Relaxed structures from a DFT study of Ga on W's site at the 1/2⟨111⟩ 71° mixed dislocation in W (Im-3m)

They can include metastable forms and reference structures, such as a clean host or a free molecule. Learned potentials proposed many of the starting structures, and made any amorphous part.

The defect in the dipole's cell (GaW608), relaxed in PBEsol with the first 414 atoms held:
609
Lattice="37.532 0 -0.4553 1.2473 31.2353 0.4388 0 0 8.1959" pbc="T T T"
W 36.922 8.81 -0.157
W 33.022 10.916 -0.154
W 36.726 13.341 -0.213
W 25.342 1.913 -0.13
W 33.29 2.059 -0.055
W 29.279 4.149 -0.1
W 21.42 4.219 -0.142
W 37.208 4.397 -0.07
W 25.363 6.362 -0.116
W 33.159 6.452 -0.11
W 17.566 6.561 -0.118
W 29.231 8.595 -0.12
W 21.526 8.669 -0.101
W 25.385 10.83 -0.106
W 17.797 11.057 -0.054
W 21.614 13.177 -0.065
W 37.399 0.061 0.01
W 13.908 8.953 -0.039
W 6.756 9.249 0.12
W 10.371 11.446 0.058
W 6.653 13.708 0.131
W 2.994 11.273 0.212
W 22.564 31.059 0.244
W 3.523 6.744 0.343
W 3.838 2.419 0.469
W 7.911 0.322 0.568
W 7.907 4.784 0.565
W 15.943 0.062 0.672
W 20.04 2.066 0.737
W 11.978 2.424 0.666
W 35.546 11.012 0.735
W 27.98 1.911 0.811
W 24.043 4.155 0.781
W 31.907 4.207 0.823
W 16.131 4.413 0.751
W 27.957 6.356 0.797
W 20.171 6.474 0.792
W 35.771 6.537 0.798
W 12.288 6.76 0.789
W 24.091 8.611 0.802
W 31.803 8.641 0.783
W 16.423 8.842 0.838
W 27.934 10.818 0.79
W 20.313 10.959 0.836
W 35.968 2.169 0.872
W 12.826 11.303 0.92
W 16.62 13.393 0.892
W 16.709 17.959 0.935
W 9.076 9.259 1.008
W 9.16 13.718 0.997
W 12.926 15.843 0.955
W 9.161 18.182 1.005
W 5.337 20.39 1.029
W 12.977 20.359 0.983
W 16.852 22.491 0.982
W 9.16 22.655 1.008
W 13.052 24.835 1.013
W 5.264 24.85 1.003
W 17.036 26.93 1.043
W 9.16 27.111 1.008
W 5.193 29.272 0.968
W 13.122 29.267 1.047
W 5.451 11.428 1.072
W 1.678 13.475 1.123
W 5.385 15.907 1.051
W 1.912 8.925 1.174
W 2.36 4.516 1.311
W 6.277 6.861 1.318
W 2.561 0.18 1.399
W 6.558 2.53 1.437
W 10.575 0.283 1.526
W 14.682 2.297 1.61
W 10.719 4.663 1.593
W 22.698 1.971 1.667
W 30.627 1.967 1.747
W 26.66 4.128 1.707
W 18.784 4.309 1.671
W 34.549 4.293 1.742
W 22.768 6.404 1.702
W 30.556 6.389 1.712
W 14.949 6.658 1.708
W 26.66 8.584 1.707
W 18.968 8.748 1.732
W 34.368 8.715 1.682
W 30.483 10.849 1.685
W 22.843 10.88 1.731
W 11.452 9.096 1.848
W 15.3 11.17 1.795
W 19.111 13.28 1.779
W 15.421 15.735 1.838
W 7.911 11.514 1.931
W 11.654 13.638 1.864
W 7.902 15.95 1.929
W 11.69 18.141 1.892
W 15.507 20.279 1.878
W 7.886 20.421 1.924
W 4.017 22.598 1.932
W 11.729 22.629 1.912
W 15.649 24.765 1.923
W 7.863 24.883 1.917
W 3.912 27.032 1.891
W 11.777 27.084 1.933
W 7.839 29.327 1.903
W 4.376 9.074 2.019
W 4.16 13.613 1.998
W 4.102 18.114 1.963
W 15.78 29.173 1.978
W 19.877 31.177 2.043
W 0.517 11.131 2.072
W 0.861 6.637 2.158
W 35.952 31.177 2.249
W 5.245 0.282 2.342
W 1.129 2.289 2.257
W 5.096 4.655 2.27
W 9.261 2.533 2.429
W 13.256 0.18 2.469
W 17.369 2.176 2.541
W 9.531 6.867 2.54
W 36.726 13.341 2.519
W 25.342 1.913 2.602
W 29.279 4.149 2.632
W 21.42 4.219 2.59
W 13.451 4.529 2.555
W 25.363 6.362 2.616
W 33.159 6.452 2.622
W 17.566 6.561 2.614
W 29.231 8.595 2.612
W 21.526 8.669 2.631
W 36.922 8.81 2.575
W 25.385 10.83 2.626
W 33.022 10.916 2.578
W 37.399 0.061 2.742
W 33.29 2.059 2.677
W 37.208 4.397 2.662
W 13.908 8.953 2.693
W 17.797 11.057 2.678
W 21.614 13.177 2.667
W 14.137 13.515 2.74
W 17.91 15.619 2.723
W 10.371 11.446 2.79
W 10.42 15.925 2.807
W 14.206 18.062 2.78
W 6.628 18.173 2.849
W 18.023 20.182 2.768
W 10.435 20.409 2.82
W 6.588 22.644 2.835
W 14.294 22.57 2.815
W 18.254 24.677 2.832
W 2.66 24.786 2.824
W 10.456 24.877 2.831
W 6.541 27.09 2.815
W 2.529 29.18 2.769
W 10.478 29.326 2.844
W 6.756 9.249 2.852
W 2.994 11.273 2.944
W 6.653 13.708 2.863
W 2.88 15.809 2.904
W 2.798 20.323 2.869
W 14.401 27.02 2.856
W 18.451 29.062 2.905
W 22.564 31.059 2.976
W 3.523 6.744 3.075
W 3.838 2.419 3.201
W 7.911 0.322 3.3
W 7.907 4.784 3.297
W 15.943 0.062 3.404
W 11.978 2.424 3.398
W 27.98 1.911 3.543
W 20.04 2.066 3.469
W 24.043 4.155 3.513
W 16.131 4.413 3.483
W 27.957 6.356 3.529
W 20.171 6.474 3.524
W 35.771 6.537 3.53
W 12.288 6.76 3.521
W 24.091 8.611 3.534
W 31.803 8.641 3.515
W 27.934 10.818 3.522
W 35.546 11.012 3.467
W 35.968 2.169 3.604
W 31.907 4.207 3.555
W 16.423 8.842 3.57
W 20.313 10.959 3.568
W 16.62 13.393 3.624
W 9.076 9.259 3.741
W 12.826 11.303 3.652
W 9.16 13.718 3.729
W 12.926 15.843 3.687
W 16.709 17.959 3.667
W 9.161 18.182 3.737
W 12.977 20.359 3.715
W 16.852 22.491 3.714
W 9.16 22.655 3.74
W 13.052 24.835 3.745
W 5.264 24.85 3.735
W 9.16 27.111 3.74
W 5.193 29.272 3.7
W 5.451 11.428 3.804
W 5.385 15.907 3.783
W 5.337 20.39 3.761
W 17.036 26.93 3.775
W 13.122 29.267 3.779
W 1.912 8.925 3.906
W 1.678 13.475 3.855
W 2.36 4.516 4.043
W 6.277 6.861 4.05
W 2.561 0.18 4.131
W 6.558 2.53 4.169
W 10.576 0.283 4.258
W 14.682 2.297 4.342
W 10.719 4.663 4.325
W 22.698 1.971 4.399
W 26.66 4.128 4.439
W 18.784 4.309 4.403
W 22.768 6.404 4.434
W 30.556 6.389 4.444
W 14.949 6.658 4.44
W 26.66 8.584 4.439
W 34.368 8.715 4.414
W 30.483 10.849 4.417
W 30.627 1.967 4.479
W 34.549 4.293 4.474
W 18.968 8.748 4.464
W 22.843 10.88 4.463
W 15.3 11.17 4.526
W 19.111 13.28 4.511
W 11.452 9.096 4.58
W 11.655 13.638 4.596
W 15.421 15.735 4.57
W 11.69 18.141 4.624
W 15.507 20.279 4.61
W 11.729 22.629 4.644
W 7.863 24.883 4.649
W 3.912 27.032 4.623
W 7.839 29.327 4.635
W 7.911 11.514 4.663
W 4.16 13.613 4.73
W 7.902 15.95 4.661
W 4.102 18.114 4.695
W 7.886 20.421 4.656
W 4.017 22.598 4.664
W 15.649 24.765 4.655
W 11.777 27.084 4.665
W 15.78 29.173 4.71
W 4.376 9.074 4.751
W 0.517 11.131 4.804
W 19.877 31.177 4.775
W 0.861 6.637 4.89
W 1.129 2.289 4.989
W 5.096 4.655 5.002
W 35.952 31.177 4.981
W 5.245 0.282 5.074
W 13.256 0.18 5.201
W 9.261 2.533 5.161
W 25.342 1.913 5.334
W 17.369 2.176 5.273
W 21.42 4.219 5.322
W 13.451 4.529 5.287
W 25.363 6.362 5.348
W 17.566 6.561 5.346
W 9.53 6.866 5.272
W 29.231 8.595 5.344
W 36.922 8.81 5.307
W 33.022 10.916 5.31
W 36.726 13.341 5.251
W 33.29 2.059 5.409
W 29.279 4.149 5.364
W 37.207 4.397 5.394
W 33.159 6.452 5.354
W 21.526 8.669 5.363
W 13.908 8.953 5.425
W 25.385 10.83 5.358
W 17.797 11.057 5.41
W 21.614 13.177 5.399
W 37.399 0.061 5.474
W 10.371 11.446 5.522
W 14.137 13.515 5.472
W 17.91 15.619 5.455
W 10.42 15.925 5.539
W 14.206 18.062 5.511
W 18.023 20.182 5.5
W 14.294 22.57 5.547
W 6.541 27.09 5.547
W 2.529 29.18 5.501
W 6.756 9.249 5.584
W 6.653 13.708 5.595
W 2.88 15.809 5.636
W 6.628 18.173 5.581
W 2.798 20.323 5.601
W 10.435 20.409 5.552
W 6.588 22.644 5.567
W 18.254 24.677 5.564
W 2.66 24.786 5.556
W 10.456 24.877 5.563
W 14.401 27.02 5.588
W 18.451 29.062 5.637
W 10.478 29.326 5.576
W 2.994 11.273 5.676
W 22.564 31.059 5.708
W 3.523 6.744 5.807
W 3.838 2.419 5.933
W 7.911 0.322 6.032
W 7.907 4.784 6.029
W 15.943 0.062 6.136
W 11.978 2.424 6.13
W 20.04 2.066 6.201
W 24.043 4.155 6.245
W 16.131 4.413 6.215
W 31.803 8.641 6.246
W 35.546 11.012 6.199
W 27.98 1.911 6.275
W 35.968 2.169 6.336
W 31.907 4.207 6.287
W 27.957 6.356 6.261
W 20.171 6.474 6.256
W 35.771 6.537 6.262
W 12.288 6.76 6.253
W 24.091 8.611 6.266
W 16.423 8.842 6.302
W 27.934 10.818 6.254
W 20.313 10.959 6.3
W 12.826 11.303 6.384
W 16.62 13.393 6.356
W 12.926 15.843 6.419
W 16.709 17.959 6.399
W 12.977 20.359 6.447
W 16.852 22.491 6.446
W 5.193 29.272 6.432
W 9.076 9.26 6.472
W 5.451 11.428 6.536
W 9.16 13.718 6.46
W 5.385 15.907 6.515
W 9.161 18.182 6.469
W 5.337 20.39 6.493
W 9.16 22.655 6.472
W 13.052 24.835 6.477
W 5.264 24.85 6.467
W 17.036 26.93 6.507
W 9.16 27.111 6.472
W 13.122 29.267 6.511
W 1.912 8.925 6.638
W 1.678 13.475 6.587
W 2.36 4.516 6.775
W 6.277 6.861 6.782
W 2.561 0.18 6.863
W 6.558 2.53 6.901
W 10.575 0.283 6.99
W 22.698 1.971 7.132
W 14.682 2.297 7.074
W 18.784 4.309 7.135
W 10.719 4.663 7.057
W 34.368 8.715 7.146
W 30.483 10.849 7.149
W 30.627 1.967 7.211
W 26.66 4.128 7.171
W 34.549 4.293 7.206
W 22.768 6.404 7.166
W 30.556 6.389 7.176
W 14.949 6.658 7.172
W 26.66 8.584 7.171
W 18.968 8.748 7.196
W 22.843 10.88 7.195
W 19.111 13.28 7.243
W 11.452 9.096 7.312
W 15.3 11.17 7.259
W 11.654 13.638 7.328
W 15.421 15.735 7.302
W 15.507 20.279 7.342
W 7.911 11.514 7.395
W 7.902 15.95 7.393
W 4.102 18.114 7.427
W 11.69 18.141 7.356
W 7.886 20.421 7.388
W 4.017 22.598 7.396
W 11.729 22.629 7.376
W 15.649 24.765 7.387
W 7.863 24.883 7.381
W 3.912 27.032 7.355
W 11.777 27.084 7.397
W 15.78 29.173 7.442
W 7.839 29.327 7.367
W 4.376 9.074 7.483
W 0.517 11.131 7.536
W 4.16 13.613 7.462
W 19.877 31.177 7.507
W 0.861 6.637 7.622
W 1.129 2.289 7.721
W 5.096 4.655 7.734
W 35.952 31.177 7.713
W 5.245 0.282 7.806
W 13.256 0.18 7.933
W 9.261 2.532 7.893
W 17.369 2.176 8.005
W 13.451 4.529 8.019
W 9.531 6.866 8.004
W 14.137 13.515 8.204
W 17.91 15.619 8.187
W 14.206 18.062 8.244
W 18.023 20.182 8.232
W 2.529 29.18 8.234
W 10.42 15.925 8.271
W 6.628 18.173 8.313
W 2.798 20.323 8.333
W 10.435 20.409 8.284
W 6.588 22.644 8.299
W 14.294 22.57 8.279
W 18.254 24.677 8.296
W 2.66 24.786 8.288
W 10.456 24.877 8.295
W 14.401 27.02 8.32
W 6.541 27.09 8.279
W 10.478 29.326 8.308
W 2.88 15.809 8.368
W 18.451 29.062 8.369
W 29.191 13.066 -0.135
W 26.24 24.385 0.167
W 22.365 26.712 0.158
W 26.557 28.706 0.281
W 30.7 26.56 0.437
W 30.572 30.954 0.37
W 34.685 28.946 0.456
W 35.303 20.108 0.646
W 34.95 24.599 0.557
W 35.433 15.553 0.689
W 31.663 17.622 0.723
W 31.447 22.159 0.711
W 24.13 13.1 0.822
W 31.718 13.125 0.751
W 27.918 15.29 0.786
W 24.173 17.611 0.849
W 27.915 19.72 0.781
W 20.401 15.506 0.876
W 20.526 20.072 0.919
W 24.394 22.154 0.87
W 1.451 22.524 1.033
W 20.872 24.58 1.005
W 1.268 26.945 0.973
W 1.591 18.018 1.08
W 25.089 26.584 1.12
W 21.136 28.943 1.103
W 25.245 30.958 1.188
W 29.257 28.703 1.272
W 33.256 31.056 1.314
W 29.497 24.324 1.37
W 33.443 26.713 1.4
W 37.381 29.068 1.386
W 37.807 20.227 1.525
W 33.903 22.311 1.544
W 37.577 24.702 1.462
W 34.229 13.221 1.636
W 37.921 15.685 1.569
W 34.143 17.762 1.594
W 30.366 19.819 1.632
W 26.658 13.058 1.71
W 30.436 15.331 1.665
W 26.665 17.527 1.717
W 26.795 21.993 1.675
W 22.895 15.4 1.759
W 19.203 17.848 1.821
W 23.006 19.945 1.794
W 19.401 22.397 1.876
W 23.528 24.481 1.923
W 19.688 26.826 1.962
W 23.841 28.817 2.048
W 27.904 26.448 2.137
W 27.908 30.915 2.143
W 31.974 28.813 2.241
W 36.138 26.839 2.33
W 36.43 22.428 2.421
W 32.282 24.487 2.369
W 32.94 15.428 2.543
W 36.626 17.897 2.474
W 32.83 19.959 2.508
W 29.191 13.067 2.598
W 25.401 15.317 2.641
W 29.169 17.527 2.586
W 29.087 21.977 2.624
W 21.689 17.729 2.706
W 25.461 19.806 2.653
W 21.921 22.288 2.754
W 26.289 24.371 2.894
W 22.366 26.711 2.89
W 26.558 28.705 3.014
W 30.572 30.955 3.102
W 30.704 26.568 3.163
W 34.685 28.945 3.187
W 34.95 24.599 3.289
W 35.434 15.553 3.421
W 31.658 17.631 3.449
W 35.303 20.108 3.376
W 31.452 22.152 3.446
W 31.717 13.124 3.483
W 27.917 15.291 3.516
W 27.915 19.725 3.515
W 24.131 13.101 3.554
W 20.401 15.506 3.608
W 24.173 17.608 3.581
W 24.395 22.151 3.593
W 20.525 20.071 3.651
W 20.872 24.581 3.737
W 1.268 26.945 3.704
W 1.591 18.018 3.811
W 1.449 22.524 3.765
W 25.101 26.574 3.849
W 21.137 28.943 3.835
W 25.245 30.958 3.919
W 29.259 28.705 4.004
W 33.255 31.055 4.047
W 29.521 24.383 4.104
W 33.446 26.715 4.134
W 37.38 29.068 4.119
W 37.577 24.702 4.195
W 37.921 15.684 4.302
W 34.14 17.76 4.327
W 37.806 20.226 4.258
W 33.9 22.31 4.282
W 26.659 13.058 4.442
W 34.229 13.22 4.368
W 30.438 15.332 4.398
W 30.375 19.804 4.379
W 26.766 21.976 4.43
W 22.895 15.399 4.492
W 26.666 17.532 4.453
W 23.005 19.946 4.527
W 19.203 17.848 4.554
W 19.403 22.396 4.609
W 23.533 24.478 4.653
W 19.689 26.826 4.694
W 23.841 28.816 4.778
W 27.907 26.457 4.874
W 27.909 30.915 4.876
W 31.973 28.811 4.974
W 32.284 24.487 5.101
W 36.137 26.839 5.062
W 36.626 17.896 5.205
W 32.83 19.96 5.238
W 36.428 22.428 5.151
W 29.191 13.067 5.329
W 32.941 15.428 5.273
W 29.165 17.529 5.316
W 25.402 15.319 5.372
W 21.688 17.73 5.437
W 25.46 19.804 5.389
W 29.073 21.995 5.352
W 21.924 22.29 5.484
W 26.307 24.373 5.631
W 22.368 26.711 5.621
W 26.557 28.707 5.745
W 30.573 30.955 5.834
W 30.71 26.57 5.906
W 34.684 28.946 5.919
W 34.947 24.599 6.022
W 35.303 20.107 6.109
W 31.718 13.123 6.215
W 27.918 15.29 6.25
W 35.433 15.553 6.154
W 31.661 17.624 6.186
W 31.429 22.146 6.184
W 24.13 13.1 6.287
W 20.401 15.506 6.34
W 24.17 17.609 6.314
W 27.925 19.737 6.256
W 24.395 22.154 6.335
W 20.525 20.073 6.383
W 1.268 26.945 6.437
W 1.591 18.018 6.544
W 1.45 22.524 6.498
W 20.871 24.581 6.469
W 25.096 26.581 6.577
W 21.137 28.943 6.567
W 29.257 28.701 6.737
W 25.244 30.957 6.652
W 29.476 24.351 6.83
W 33.255 31.056 6.779
W 37.577 24.701 6.926
W 33.445 26.713 6.867
W 37.381 29.069 6.85
W 37.921 15.685 7.033
W 37.805 20.227 6.989
W 33.904 22.311 7.009
W 34.23 13.22 7.1
W 30.436 15.331 7.128
W 34.142 17.762 7.059
W 30.377 19.801 7.108
W 26.658 13.059 7.174
W 22.896 15.4 7.223
W 26.662 17.526 7.181
W 26.781 22.01 7.163
W 19.203 17.848 7.286
W 23.006 19.946 7.258
W 19.401 22.396 7.341
W 23.527 24.481 7.383
W 19.688 26.826 7.426
W 23.839 28.817 7.511
W 27.895 26.451 7.609
W 27.909 30.916 7.607
W 31.973 28.812 7.707
W 32.275 24.483 7.833
W 36.137 26.839 7.793
W 36.627 17.897 7.938
W 36.426 22.429 7.884
W 32.94 15.429 8.005
W 29.169 17.526 8.048
W 32.828 19.962 7.973
W 25.402 15.32 8.105
W 25.463 19.81 8.114
Ga 29.081 21.995 8.109
W 21.688 17.73 8.169
W 21.926 22.29 8.218
